Formula; Functional; Remark; log10(k_des/s⁻¹) at 200 °C; log10(k_des/s⁻¹) at 300 °C; log10(k_des/s⁻¹) at 400 °C
adsorbed NH3 on the Ru/Si-terminated (110) surface of CsCl-type RuSi; detailed balance with unit sticking on r2SCAN+rVV10//rev-vdW-DF2; the same calculation in rev-vdW-DF2 missed its lab check on binding energies; 4.6; 6.4; 7.7